At the r²SCAN+rVV10 level, barium lanthanum selenide (Ba2La2Se5) (space group Cmcm, No. 63) shows a heat of formation of -2.33 eV per atom.